Simulation summary

[r²SCAN molecular dynamics] surface of amorphous HfO2, initially bare, where 2.5 O per nm² are each replaced by 2 F, recoil ejection of HfF from the surface, centre-of-mass kick of 17.18 eV on HfF along the outward normal, anchored by 2 Hf-O and 2 Hf-F bonds, Hf 1.83 Å under the highest atom, 1.19 nm² cell, 0 K, one trajectory, fragment defined as the kicked atoms plus attached ligands, excluding any that came off (remark: a learned potential made the glass): maximum backward pull on the departing fragment = 9.59 eV/Å, upward displacement of the departing fragment at the peak retarding force = 1.23 angstrom
[DD-PBE0 on HSE06 geometries] rutile SnO2 (P42/mnm), Cd substitutional on Sn, charge +1, spin 3/2, about C1 symmetry, nucleus: Sn with 6 O at 1.99 to 2.12 Å, 2.12 Å from the atom with the most spin (remark: the isotropic part lacks core polarization): a_iso(¹¹⁹Sn) = 46.4 MHz, axial component b of the tin-119 hyperfine tensor (A∥ = A_iso + 2b) = 1.52 MHz
[harmonic transition-state theory on optB88-vdW//rev-vdW-DF2] reaction Al(CH3)2Cl* → Al(CH3)Cl* + CH3* on Al/Sc-terminated Al3Sc(111) precovered with 2.5 (MeCp) per nm², periodic surface cell of 2.03 square nanometres (remark: the same calculation in rev-vdW-DF2 missed its lab check on clean surfaces' barriers; the surface itself rearranges; the layer rearranges into a higher form than its reference, and a lower one may exist; may include a further rebuilding of the surface; may be too fast, as any rise to the separated fragments isn't counted): lg(k_fwd/s⁻¹) at 200 °C = 6.0, lg(k_fwd/s⁻¹) at 300 °C = 7.1, lg(k_fwd/s⁻¹) at 400 °C = 7.9
[PBEsol on rescaled r²SCAN geometries] Ni2Al3 (P-3m1), unsupported Ø 1.19 nm nanowire with [0001] axial orientation, made, 40-atom Al24Ni16 repeat unit (remark: not checked against measurements): energy per atom relative to the bulk crystal at 0 K = 0.573 eV atom⁻¹, excess energy normalized by the nominal surface area at 0 K = 2.02 J/m2
[HSE06-D3(BJ)//r²SCAN+rVV10] H-terminated Si(111), reaction SiH3CH3(g) + H* → SiH2CH3* + H2(g) (exchange with a surface group; the two bonds swap partners) at a surface Si atom, 1.15 nm² simulation cell (remark: not checked against measurements): activation energy from the adsorbed state = 2.37 eV, saddle-point energy relative to the separated reactants = 2.12 eV, reverse barrier height with respect to the products in their adsorbed state = 2.51 eV, overall activation energy, largest rise from any state to a later one, with desorption included = 2.37 eV
[optB86b-vdW on r²SCAN geometries] ScAl (Pm-3m), vacancy-assisted Hf migration, replacing scandium, with a scandium-site vacancy as its partner (remark: not checked against measurements): impurity–vacancy binding energy (positive if attractive) = 0.05 eV
[r2SCAN] polar orthorhombic (Pca21) Hf0.5Zr0.5O2 with Zn on 6.25% of the cation sites and W on 6.25% of the cation sites, fully relaxed (zero stress), one Hf14Zr14Zn2W2O64 SQS realization, single ferroelectric domain, Voigt axes 1 ∥ long lattice vector and 3 ∥ P counted from fluorite (remark: not checked against measurements): piezoelectric modulus d33 = -1.8 pm/V, piezoelectric modulus d31 = -7.9 pm/V, piezoelectric modulus d32 = -1.9 pm/V, piezoelectric modulus d15 = -5.6 pm/V, piezoelectric modulus d24 = 8.1 pm/V, effective piezoelectric coefficient d33,f of a clamped film along c = -4.22 pm/V
[r²SCAN+rVV10] germanium (100) surface (2×1) whose dimers each carry one hydrogen atom and one OH group, with all the groups on the same side of the row, N atom (in C6H18N3Zr; bonded to 2 C and Zr; one of 3 alike) of the adsorbed product of the step O-H* + Zr(NMe2)4 → O-Zr(NMe2)3* + HNMe2, adsorbed at a surface density of 0.78 × 10¹⁴ per cm² (remark: the product may have lower forms): d_N-C = 1.45 angstrom, d_N-Zr = 2.04 angstrom, height h above the top non-H atom of the adsorbate-free slab = 3.2 angstrom
[HSE06+D3(BJ)//r²SCAN+rVV10] magnesium cluster (n = 2) on a bare GaN(10-10) substrate, most stable cluster geometry obtained, surface reaction not included (remark: the same calculation in r2SCAN+rVV10 missed its lab check): average energy per atom needed to remove all atoms of the cluster from the surface to vacuum as free atoms = 1.72 eV
[HSE06 on r²SCAN+rVV10 geometries] NbOI2-structured monolayer NbOCl2, at +4% strain along the halogen-bridged axis with the other axis held, in a form with no polar shift, on the polar form's lattice (remark: not checked against measurements): E − E_polar = 69.79 meV per 8-atom cell
[rev-vdW-DF2 on r²SCAN+rVV10 geometries] a-Zr2Al2O7, reaction Al-O + H2 → Al-H + H-O of one molecule with one Al-O bond, for cleavage of one 1.81 Å bond chosen for its low final-state energy, with attack on Al bound to 5 O and the leaving O bridging 2 Al and 1 Zr at 104° and 136° to the cleaved bond (remark: the same calculation in r2SCAN+rVV10 missed its lab check on reaction energies; a learned potential made the glass; other bonds change too; the search is unsure in glasses with a metal; the attacked bond doesn't fully break): energy of reaction from the separated gas molecule and glass, negative when energetically favored = 1.00 eV
[r²SCAN molecular dynamics] Si2N2O, N PKA, sinoite structure, axes c < b < a, bonded to 3 Si, 200-atom cell at 0 K (remark: this method missed its lab check in oxides): average displacement threshold energy for creating any lasting defect, over 6 random directions = 19.5 eV, minimum Ed over 12 tried directions, any surviving damage = 15.0 eV, mean displacement threshold energy for Frenkel pair creation, pair not necessarily involving the primary knock-on atom, averaged over 6 random recoil directions = 20.2 eV, minimum threshold displacement energy, TDE, to create a Frenkel pair (struck atom or another) over 12 recoil directions = 15.0 eV
[HISS] O interstitial near the amorphous HfO2/amorphous In2O3 interface, host: amorphous In2O3, depth from interface 1: 1.0 Å, coordination at charge +2: 1 Hf + 2 In, at charge -2: 2 Hf + 2 In (remark: one site in one model; a metastable level in HSE06; the glass itself may hold the carrier; the defect moves or rebonds away from this site; not converged with the cell's size; its depth differs with its charge; the same calculation in HSE06 missed its lab check): (0/-1) charge transition level above the VBM of amorphous In2O3 = 2.81 eV
[PBE0-D3(BJ)/SMD//B3LYP-D4] aqueous cleavage of the Ge-O bond of Ge(GeH3)(OH)2-OGeH3 (a cluster model of germanium's native oxide) by water, 3 additional explicit water molecules, pure water, associative mechanism (remark: this method missed its lab check; the change with temperature is unreliable): log₁₀(k_TST/s⁻¹) per bond (pure H₂O, 80 °C) = -1.5, log₁₀(k_TST/s⁻¹) per bond (pure H₂O, 160 °C) = -0.7
[CCSD(T)//ωB97X-D3(BJ)] gas-phase dissociative ionization e⁻ + BMe2(CH2Ph) → BMe(CH2Ph)⁺ (rearranged) + CH3 + 2 e⁻ (remark: not checked against measurements): thermodynamic threshold energy at 0 K = 10.12 eV
[HSE06 on r²SCAN geometries] amorphous multicomponent oxide with In, Ga and Zn cations in a mole ratio of 3:1:1, In atom (with a share of the trapped electrons; neighbours O at 2.10, 2.13, 2.21 and 2.22 Å; nearest metal Zn at 3.00 Å; 1.62 Å from the defect) at an O vacancy (charge 0; the missing O was bonded to 2 In and 2 Zn; nearest metals In at 1.6 Å, In at 1.8 Å, Zn at 2.3 Å, Zn at 2.5 Å and Zn at 3.2 Å) (remark: such values missed their lab check, which had only other elements; a learned potential made the glass; includes a lasting rearrangement of the glass; the sign means little, as η is near 1): ¹¹⁵In NMR quadrupolar coupling parameter C_Q = -100 MHz, electric field gradient asymmetry parameter = 0.93
[HSE06 on r²SCAN+rVV10 geometries] a bilayer of GaSe-type GaInS2 (S-In-Ga-S from the bottom) on SnSe2 in AbC BaaB stacking, sites lettered from the bottom, anions in capitals, strained to a common lattice (remark: not checked against measurements): computed bandgap energy = 1.4 eV
[LDA] ZrO2:Zn (3.12 cat%) in the monoclinic P21/c phase with compensating V_O on 1.56% of sites, on a (111) polar-phase template at +2% epitaxial strain, in its own energetically favored orientation, one Zr31ZnO63 quasirandom configuration (remark: not checked against measurements): energy difference from the polar Pca2_1 film, E − E_film(Pca2_1) = -14.2 meV per formula unit
[r2SCAN] amorphous multicomponent oxide with In, Ga and Zn cations in a mole ratio of 5:1:6, 14 O atoms (those within 4 Å of the defect) at an O vacancy holding one H (charge -1; as H on metal; the missing O was bonded to 4 In; nearest metals In at 1.5 Å, In at 2.1 Å, In at 2.2 Å, In at 2.5 Å and Zn at 3.7 Å) (remark: not checked against measurements; a learned potential made the glass; it may ionize in a larger cell; metals trap two of the electrons, and in HSE06 such forms are almost never as stable as charge +1; without the cell's charged background, about 0.2 eV higher per unit of positive charge): average initial-state O 1s core-level binding energy shift relative to the same atoms in the defect-free structure = -0.07 eV
[ωB97M-V/SMD//B3LYP-D4] the third transition state in the aqueous cleavage of the Si-N bond of SiCl(OH)2-NHSiH3 (a cluster model of nitride with leftover Cl) by OH⁻ with N(CH3)4⁺, 3 further explicit waters, etchant at 1 mol/L, its parts already together, associative path; at this point: Si-N breaks: Si-N Wiberg bond order (bond to the leaving group) = 0.24, intrinsic atomic orbital partial charge on the central silicon atom = 1.74 e, leaving N atom charge (IAO) = -0.98 e
[r2SCAN] Ru (P63/mmc), cleavage through a sheet of Hf on Ru sites in the (0001) plane, 3.95 Hf per nm² or 1 per 4 primitive cells of the plane, neutral cell, cut between atomic planes 2.13 Å apart, with Hf on the relaxed surface after cleaving: Hf Bader charge = 1.48 e, nearest Hf–Ru separation = 2.72 angstrom, Hf height above the topmost host atom = 0.29 angstrom
[RPBE//r²SCAN+rVV10] low-cristobalite SiO2(101) carrying 4.9 single (Q³) SiOH groups per 100 Å², reaction O-H* + SiHMe3 → O-SiMe3* + H2 (first ligand exchange), computational cell spanning 1.63 nm^2 (remark: r2SCAN+rVV10 missed its lab check on barriers): activation energy from the adsorbed state = 1.77 eV, relative energy of the TS (separated reactants = 0) = 1.93 eV, back-reaction barrier from the surface-bound products = 2.56 eV, overall activation energy (maximum energy increase from any state to any later state, including desorption) = 1.93 eV
[r2SCAN] a-In-Zn-O (cation ratio In:Zn = 5:1), 12 Zn atoms, defect-free, melt-quenched sample 3 (remark: such values missed their lab check; a learned potential made the glass): all-site mean magnitude of C_Q (eQV_zz/h) for ⁶⁷Zn = 18.2 MHz, mean absolute ⁶⁷Zn C_Q of the 8 ZnO4 sites = 19.9 MHz, mean absolute ⁶⁷Zn C_Q of the 4 ZnO5 sites = 14.8 MHz
[PBEsol ΔSCF on r²SCAN+rVV10 geometries] In2O3(111) (bixbyite, clean surface), surface In atom (bonded to 5 O, and to O of the adsorbate; 1.0 Å below the adsorbate-free surface's top heavy atom; one of 3 alike) beside reacted H2O2 (split into HO2 (on In) and H (on O)), adsorbed at a surface density of 0.56 × 10¹⁴ per cm² (remark: its calibration, in a metal, may not carry over; other products may be lower): EB(In 3d5/2) (adsorbate-free surface E_vac = 0, calibrated to one experimental line) = 449.49 eV
[r²SCAN+rVV10] polar orthorhombic (Pca21) HfO2 with Y on 6.25% of the cation sites and Ta on 6.25% of the cation sites, on a (001) polar-phase template at -2% epitaxial strain, in its own energetically favored orientation, one Hf28Y2Ta2O64 quasirandom configuration: Bader charge of Y (average) = 2.25 e, Bader charge of Hf (average) = 2.73 e, Bader charge of Ta (average) = 3.04 e, Bader charge of O (average) = -1.36 e
[ωB97M-V//ωB97X-D3(BJ)] gas-phase ion-pair formation e⁻ + LaCl2(NEt2) → LaCl2⁻ + NEt2⁺ (rearranged) + e⁻ (remark: not checked against measurements): thermodynamic threshold energy at 0 K = 7.60 eV
[HSE06 ΔSCF on r²SCAN geometries] a-In-Ga-O (cation ratio In:Ga = 2:1), O atom (of a hydroxyl; neighbours In at 2.13 Å (which has 6 O), In at 2.29 Å (6 O), In at 2.31 Å (5 O); H at 0.989 Å; 0.99 Å from the defect) at interstitial H (charge +1; as a hydroxyl; nearest metals In at 2.3 Å, In at 2.6 Å, In at 2.7 Å, In at 2.7 Å and Ga at 3.0 Å) (remark: a learned potential made the glass; without the cell's charged background, about 0.2 eV higher per unit of positive charge): O 1s chemical shift in binding energy, referenced to the average of all O sites in the defect-free film = 1.15 eV
[PBEsol on HSE06 geometries] zircon (ZrSiO4), P-Al pair (P_Si–Al_Si), net charge +1, electron spin 1/2, roughly Cs local symmetry: total net spin on aluminum atoms = -0.01 electrons, total net spin on oxygen atoms = 1.04 electrons, total net spin on phosphorus atoms = 0.00 electrons, total net spin on silicon atoms = -0.01 electrons, total net spin on zirconium atoms = -0.03 electrons
[HSE06+D3(BJ)] W on Hf's site near the interface of amorphous HfO2 on monolayer WSe2, 5.9 Å into the amorphous HfO2 from interface 1, at a site bonded to 7 O (remark: one site in one model; shallow levels aren't counted): thermodynamically stable charge state for a Fermi energy at the VBM of single-layer WSe2 = 2 e, thermodynamically stable charge state q at EF = Ec of monolayer WSe2 = 0.00 e
[rev-vdW-DF2] bare Rh(111), ordered monolayer of the alkyne C14H26 (R-C≡CH → RCC* + ½ H2, R = dodecyl) (remark: not checked against measurements; a small difference, which magnifies errors): energy change per molecule added on taking the packing density from 4.02 to 4.60 per nm² (negative if energy is released) = -2.6 eV, energy change per molecule added on taking the packing density from 4.60 to 5.36 per nm² (negative if energy is released) = -2.0 eV
[transition-state theory on r²SCAN+rVV10 with PBEsol's prefactor] isolated Zr adatom at the B-type step (triangular microfacet) on Pt(111) (remark: this method missed its lab check on barriers; the adatom is metastable, as it's lower once it enters or rearranges the surface; the slab's magnetism may be an artefact): k_edge per path for hopping along the step foot (T = 25 °C) = 48 s⁻¹, k_edge per path for hopping along the step foot (T = 100 °C) = 6600 s⁻¹, k_edge per path for hopping along the step foot (T = 250 °C) = 1.8e+06 s⁻¹, k_edge per path for hopping along the step foot (T = 400 °C) = 4e+07 s⁻¹
[r2SCAN] monolayer of MoS2 with S replaced by F at 2.9 per nm², recoil ejection of MoF from the surface, outward normal recoil on the MoF moiety as a whole, bridging ligands shared with neighbours included, surface coordination 5 Mo-S/1 F-Mo, Mo 1.53 Å down from the highest atom, 1.40 nm² surface cell, 0 K (remark: not checked against measurements): frozen-fragment dissociation energy for loss of neutral MoF = 11.10 eV